Calculated properties

With r²SCAN with semicore states, we obtain for an O atom (bonded to 1 In, 1 Ga and 2 Zn at 1.81 to 2.19 Å) in amorphous InGaZnO4 (cooled at 3 K/ps) (defect-free, quenched sample 8) (remark: such values missed their lab check; a learned potential made the glass; the sign means little, as η is near 1) a C_Q (e²qQ/h) of ¹⁷O of 2.66 MHz.